HfWC in #156 was studied in PBEsol, where its ρ × λ (directional average) equals 50.26 10⁻¹⁶ Ω m², its in-plane ρλ product equals 52.69 10⁻¹⁶ Ω m², its c-axis resistivity–mean free path product equals 46.01 10⁻¹⁶ Ω m², its Poisson's ratio ν_H in the Hill approximation equals 0.299, its longitudinal wave velocity of the polycrystalline aggregate equals 5.167 km/s and its polycrystalline shear wave velocity equals 2.765 km/s.